Simulation summary

According to HSE06 ΔSCF, an O atom (bonded to 1 Si at 1.65 Å, 1 Hf at 2.12 Å and 1 Zr at 2.43 Å; 4.7 Å from the defect's centre; 0.8 Å into the amorphous SiO2 from the SiO2/Hf0.5Zr0.5O2 interface nearest the channel's lower face) at interstitial H (charge +1; 1.2 Å into the amorphous SiO2 from the SiO2/Hf0.5Zr0.5O2 interface nearest the channel's lower face) in a stack of Hf₀.₅Zr₀.₅O₂/SiO₂/Si(001) (remark: atoms' shifts narrowly missed their lab check; one small model of the interface) has a core-level O 1s binding-energy shift (relative to the mean line inside the amorphous SiO2 on the channel's upper face without the defect) of -0.33 eV. At the LAK on r2SCAN geometries level, an O atom (bonded to 3 Ga; 2.78 Å from the defect) at an O vacancy holding one H (charge -1; as H on metal; the missing O was bonded to 3 Ga; nearest metals Ga at 1.8 Å, Ga at 1.8 Å, Ga at 2.0 Å, Ga at 3.3 Å and Ga at 3.6 Å) in amorphous In-Ga oxide (In:Ga = 1:5) (remark: such values missed their lab check; a learned potential made the glass; metals trap two of the electrons, and in HSE06 such forms are almost never as stable as charge +1) shows a quadrupole coupling C_Q of ¹⁷O of 4.40 MHz. At the optB88-vdW//rev-vdW-DF2 level, O₂_ads → 2 O_ads on Rh(111) (PF₃ precoverage = 3.0 nm⁻²) (lateral cell area: 1.01 nm²) (remark: the same calculation in rev-vdW-DF2 missed its lab check on clean surfaces' barriers) shows an activation barrier from the adsorbed reactant of 0.08 eV, a reverse activation barrier from the separately adsorbed products of 2.69 eV and an energy of the transition state less that on the clean surface, both relative to the gas of -0.01 eV. According to r2SCAN + T-matrix and Boltzmann transport, interstitial Ti in 4H-SiC [P63mc] (4H polytype, charge +2, 2 unpaired electrons, no free-carrier scattering, 1e20 defects/cm³, averaged over directions) (remark: this method missed its lab check on dopants that give free carriers; the defect's scattering is probably a little low; leaves out scattering by the defect's spin or reorientation) has a lattice thermal conductivity at 200 K of 377 W/(m K), a lattice thermal conductivity at 400 K of 153 W/(m K) and a lattice thermal conductivity at 600 K of 102 W/(m K). At the GGA-PBEsol level, the band of the antisymmetric Al-O stretch of O bonded to three Al and Hf (mixed with the symmetric Hf-O stretch of O bonded to three Al and Hf; Al-O stretch of O bonded to three Al and Hf; the higher in wavenumber of 2 such; one mode per cell) at the reacting site before the step HfCl3* → HfCl2* + Cl* (earlier: HfCl4 dissociates at its bond to Cl) on pristine (0001) facet of alpha-Al₂O₃ (A_cell = 1.4 nm²) (remark: other bonds also changed, which the equation doesn't show) shows a mean length of the stretching bonds of 1.810 Å. At the r2SCAN+rVV10 level, initially bare a-InGaZnO₄ with 6.0 HBr adsorbed per nm² (A = 1.16 nm² per surface cell) (remark: a rebuilt layer, which a real surface needn't reach; one patch of a glass that a learned potential made) shows a mean Bader charge before the modification (lifted surface O bonded to 2 H of the added atoms) of -1.22 e and a mean Bader charge after the modification (lifted surface O bonded to 2 H of the added atoms) of -1.19 e. According to r²SCAN, a pair made of N on the O site and a vacancy on the O sublattice (N(O)–V(O)) in alpha-SnO (charge state +1) has a Bader charge of Sn (mean over 2 atoms 1.9 Å from the defect's centre) of 1.18 e, a Bader charge of O (mean over 2 atoms 2.7 Å from the defect's centre) of -1.31 e, a Bader charge of O (one atom 3.1 Å from the defect's centre) of -1.31 e, a Bader charge of O (one atom 3.2 Å from the defect's centre) of -1.31 e, a Bader charge of Sn (mean over 2 atoms 3.2 Å from the defect's centre) of 1.25 e and a Bader charge of Sn (one atom 3.3 Å from the defect's centre) of 1.25 e. According to optB88-vdW//rev-vdW-DF2, the reaction Ru(Me-amd)2(CO)2* → Ru(Me-amd)(CO)2* + Me-amd* on Al-terminated RuAl(100) precovered with 2.5 CH3 per nm² (1.61 nm² cell, Me-amd: N,N'-dimethylacetamidinate) (remark: the same calculation in rev-vdW-DF2 missed its lab check on clean surfaces' barriers; the barrier may be far too high, as the path may not begin at the reactant's lowest pose; DFT didn't follow the whole path) has an activation barrier from the adsorbed reactant of 0.91 eV. According to r2SCAN molecular dynamics, one impact of a neutral 25 eV H atom on NH₂/NH-terminated amorphous Si₃N₄ after structural rearrangement (perpendicular impact, aimed 1.12 Å laterally from a N atom lying 4.2 Å beneath the top and 0.41 Å from a Si atom 5.2 Å beneath the top, 0 K slab) (remark: the slab is thin for this impact; one trajectory, not a mean; a learned potential made the glass) has a kinetic energy of the atoms that stay (at the run's end, after 94 fs) of 1.20 eV, a gain in potential energy (at the run's end, after 94 fs) of 1.15 eV and an energy carried off by the damping that stands for the surrounding solid (at the run's end, after 94 fs) of 1.09 eV. According to r2SCAN+rVV10, wurtzite Zn₀.₆₇Mg₀.₃₃O(0001) sandwiched between short-circuited B-terminated ZrB₂(0001) electrodes (8 cation planes thick, ordered alloy with zigzag chains of the rarer cation, AlB2-type ZrB2 strained to fit the film, abrupt single-domain model, at the interface that the polarization points away from) (remark: not checked against measurements) has a distance from the film's outermost cations to the electrode's first plane of 2.41 Å, a buckling of the electrode's first plane of 0.43 Å, a Bader charge of the nearer half of the electrode of 5.05 e/nm², a mean Bader charge of the film's outermost O of -1.49 e and a greatest height of the film's O beyond its outermost cations of 0.65 Å. At the optB88-vdW//rev-vdW-DF2 level, the elementary step Si₂H₆_ad → 2 SiH₃_ad on Ru(10-15) with an O precoverage of 8.9 × 10¹⁴ atoms/cm² (lateral cell area: 1.35 nm²) (remark: not checked against measurements; it may split as it lands; the layer rearranges into a higher form than its reference, and a lower one may exist; the search may have missed a lower arrangement of the layer) shows a reaction energy (each species adsorbed separately) of -2.29 eV. According to HISS, F on O's site in amorphous In-Zn oxide (In:Zn = 5:1) (at an O site originally bonded to In at 2.04 Å, In at 2.06 Å, In at 2.08 Å, Fermi level at the conduction band minimum, against ½F2 and ½O2) (remark: a learned potential made the glass; not checked against measurements; one site in one model; it settled at another place or with other bonds) has a formation energy (charge +1) of -1.51 eV. According to DD-PBE0, interstitial O in amorphous Ga-Zn oxide (Ga:Zn = 1:2) (at a site where it rests at charge 0 as a peroxide ion, with O bonded to Zn at 1.97 Å, Zn at 2.04 Å, Zn at 2.20 Å, and O bonded to Zn at 2.01 Å, Ga at 2.20 Å, Zn at 2.50 Å) (remark: a learned potential made the glass; not checked against measurements, and a related check on crystals missed; a single hole may be bound too weakly; one site in one model) has a transition level below conduction band (-1/-2) of 2.09 eV and a transition level above valence band (-1/-2) of 1.93 eV. At the GGA-PBEsol level, the band of the O-H stretch of OH bonded to Si (one mode per cell) at the reacting site after the step O-SiMe3* + SiCl4 → O-SiCl3* + SiMe3Cl (earlier: SiMe3(NMe2) binds at O-H and loses NMe2 as HNMe2) on Q³ α-cristobalite SiO₂(101) surface (4.9 SiOH nm⁻²) (A_cell = 1.6 nm²) (remark: such values missed their lab check in r2SCAN+rVV10; the product may have lower forms) shows a harmonic wavenumber of 3745 cm-1. According to DD-PBE0 on HSE06 geometries, La on Hf's site next to Ta on Hf's site in HfO2 [Pca21] (charge +1, spin 1/2, about C1 symmetry, nucleus: Hf with 7 O at 2.00 to 2.32 Å, 2.08 Å from the atom with the most spin) (remark: a lower, rearranged state exists; the electron may be partly the host's own; the isotropic part lacks core polarization) has an isotropic ¹⁷⁷Hf hyperfine coupling a of -23.2 MHz and an axial ¹⁷⁷Hf hyperfine coupling b (A∥ = a + 2b) of -1.01 MHz. At the r2SCAN+rVV10//rev-vdW-DF2 level, MoI4 adsorbed on Mo(110) precovered with 7.1 CH3 per nm² (1.12 nm² cell) (remark: the same calculation in rev-vdW-DF2 missed its lab check on clean surfaces; the layer rearranges into a higher form than its reference, and a lower one may exist; an adsorbed state may be short-lived) shows an adsorption energy (negative if bound) of -1.26 eV. According to DD-PBE0 on HSE06 geometries, Na on Al's site in wurtzite AlN [P63mc] (charge +1, spin 3/2, about C3v symmetry, nucleus: N with 4 Al at 1.88 to 1.90 Å, 5.12 Å from the atom with the most spin, mean of 3 alike) has an isotropic ¹⁴N hyperfine coupling a of 0.27 MHz, an axial ¹⁴N hyperfine coupling b (A∥ = a + 2b) of 0.37 MHz, a quadrupole coupling eQVzz/h of ¹⁴N of 0.06 MHz and a net spin on the atom (in its Voronoi cell) of 0.018 electrons. According to PBEsol ΔSCF on r2SCAN geometries, Hf on Y's site next to Hf on Y's site in cubic Y2O3 [Ia-3] (charge 0, on the Y site with 6 O at 2.25 to 2.33 Å, atom: Hf with 5 O at 2.06 to 2.34 Å, part of the defect) (remark: such values missed their lab check, which had only other elements; the frozen core may make Hf's shifts 10 to 20% too large) has a core-level Hf 4f binding-energy shift (relative to Hf on Y's site at charge +1) of -1.24 eV. At the HSE06 on r2SCAN geometries level, an O atom (bonded to 1 Ga and 3 Zn; 2.54 Å from the defect) at an O vacancy with one H 3.4 Å away (charge -1; as H on metal; the missing O was bonded to 1 Ga and 3 Zn; the metals nearest to the vacant site are Zn at 1.5 Å, Ga at 1.6 Å, Zn at 2.8 Å, Zn at 3.3 Å and Zn at 3.4 Å) in amorphous InGaZnO_x (In/Ga/Zn molar ratio 1/1/2) (remark: such values missed their lab check; a learned potential made the glass; metals trap two of the electrons, and in HSE06 such forms are almost never as stable as charge +1) shows a quadrupole coupling C_Q of ¹⁷O of 2.24 MHz. According to HSE06 on r2SCAN geometries, a Zn atom (bonded to 4 O; 3.64 Å from the defect) at interstitial H (charge -1; as H on metal; nearest metals In at 1.8 Å, In at 2.7 Å, Zn at 2.9 Å, In at 2.9 Å and Zn at 3.5 Å) in In-Zn-O in the amorphous phase (In:Zn at. ratio 1:1) (remark: such values missed their lab check; a learned potential made the glass; the structure isn't a minimum in HSE06; usually not the lowest form at this charge; the sign means little, as η is near 1) has a quadrupole coupling C_Q of ⁶⁷Zn of -7.9 MHz. At the r2SCAN+rVV10 on r2SCAN geometries level, interstitial Ge in amorphous Si₄O₅N₂ (q = +2, E_F = E_g/2 above the VBM, average of the lowest-energy sites of all cells) (remark: not checked against measurements; a learned potential made the glass) shows a solution energy (against bulk Ge) of 2.56 eV and a solution energy (against a free Ge atom) of -1.49 eV. According to r2SCAN+rVV10, polar orthorhombic (Pca21) ZrO2 (clamped to the polar phase's (101) plane at +1% biaxial strain, in its own lowest orientation) has a volume per cation site of 34.30 Å³ and a mean in-plane stress (positive if tensile) of 3.5 GPa. According to B3LYP-D4/C-PCM, the second transition state in the aqueous cleavage of the Si-N bond of SiCl(OH)2-NHSiH3 (a cluster model of nitride with leftover Cl) by F⁻ with NH4⁺ (3 further explicit waters, etchant at 1 mol/L, its parts already together, associative path; at this point: H transfer) has a Si-N distance (bond to the leaving group) of 1.892 Å and a magnitude of the imaginary frequency of 937 cm-1. At the r²SCAN level, an O atom (bonded to 1 In and 3 Zn; 3.46 Å from the defect) at an O vacancy (charge +2; the missing O was bonded to 4 Zn; nearest metals Zn at 1.8 Å, Zn at 1.9 Å, Zn at 2.0 Å, Zn at 2.1 Å and Zn at 3.0 Å) in In-Zn-O in the amorphous phase (In:Zn at. ratio 1:3) (remark: such values missed their lab check; a learned potential made the glass) shows a quadrupole coupling C_Q of ¹⁷O of 1.05 MHz and a field-gradient asymmetry η of 0.86. At the HSE06 ΔSCF level, a Ga atom (bonded to 4 N at 1.85 to 1.98 Å; 3.1 Å from the defect's centre; 4.2 Å into the GaN from the interface at the N face (000-1) of GaN) at a Ga vacancy (charge -2; spin moment 1 μB; 4.2 Å into the GaN from the interface at the N face (000-1) of GaN) in a stack of (0001) GaN capped with Al₂O₃ (remark: atoms' shifts narrowly missed their lab check; one small model of the interface; the glass has partly ordered; the mean of any spin-split line) shows a core-level Ga 2p binding-energy shift (relative to the mean line inside the GaN without the defect) of -1.11 eV. At the TASK level, an O vacancy near the interface of HfO2 on Ge(001) (0.4 Å into the amorphous HfO2 from interface 1, the upper (001) face of Ge against HfO2) (remark: one site in one model; one charge is only metastable; a nearby site is lower; a lower state of another sort isn't counted; includes a wider rearrangement of the stack; a lower structure may be missing; a broken-symmetry spin state; the same calculation in HSE06 missed its lab check) shows a transition level above valence band of Ge (+2/0) of -0.40 eV. At the r²SCAN level, Zn₂SnO₄ (P₄₁₂₂) containing 7.7×10²⁰ cm⁻³ substitutional F on O sites (1.56% site fraction) (q = 0 dopants repeated periodically, site bonded to 3 Zn and 1 Sn, r2SCAN lattice constants of the undoped host, site point group 1, spin-orbit omitted) (remark: the same calculation in HSE06 missed its lab check; another form is close in energy, and other methods may prefer it) shows a rise of the absorption edge (undoped host with as many electrons in rigid bands) of 0.963 eV, an optical effective mass (undoped host with as many electrons in rigid bands) of 0.399 m_e and a unscreened plasma energy (undoped host with as many electrons in rigid bands) of 1.63 eV. At the optB88-vdW//rev-vdW-DF2 level, the reaction CN* → C* + N* on Ir(211) precovered with 3.7 CHC per nm² (1.09 nm² cell) (remark: not checked against measurements; the search may have missed a lower arrangement of the layer) shows a reaction energy (each species adsorbed separately) of 0.71 eV. According to rev-vdW-DF2, adsorbed SiBrN(CH₃)₂ on Si-terminated Mo₅Si₃(110) (remark: this method missed its lab check) has a formation energy (against CH4(g), NH3(g), SiH4(g), HBr(g) and H2(g)) of -0.62 eV. According to r²SCAN, interstitial B in amorphous W₃₆Si₁₄N₅₀ (largest interstitial voids as initial sites, relaxed, arithmetic mean over sites) (remark: a learned potential made the glass) has a Bader charge of B (at rest) of 1.05 e, a Bader volume of B (at rest) of 5.1 Å³, a magnetic moment of B (at rest) of 0 μB and a distance from B to its nearest atom (at rest) of 1.58 Å. According to HSE, H interstitial near the interface of a-SiO₂ and the (-201) face of β-phase Ga₂O₃ (host a-SiO₂, depth from interface 2: 5.9 Å, bonded neighbors: 1 O at q = +1, 1 Si at q = -1) (remark: one site in one model; includes a wider rearrangement of the stack; not converged with the cell's size; its depth differs with its charge; this method missed its lab check) has a transition level above valence band of β-Ga2O3 (+1/-1) of 3.42 eV, a transition level below conduction band of β-Ga2O3 (+1/-1) of 0.77 eV, a transition level above valence band of amorphous SiO2 (+1/-1) of 3.96 eV and a transition level below conduction band of amorphous SiO2 (+1/-1) of 3.51 eV. At the r²SCAN level, a Si dangling bond (backed by three O) with added CH3 near the interface of SiO2 on the polar faces of 4H-SiC (4.6 Å into the amorphous SiO2 from interface 1, the Si face, (0001), of 4H-SiC against SiO2) (remark: one site in one model; the site was built around H, so may be tight; a lower structure may be missing; not checked against measurements) shows a passivation reaction energy (negative if exothermic) exchanging atoms with graphite and H2 molecules (Fermi level at mid-gap of 4H-SiC) of -2.60 eV and a passivation reaction energy (negative if exothermic) from CH4, releasing 1/2 H2 (Fermi level at mid-gap of 4H-SiC) of -1.36 eV.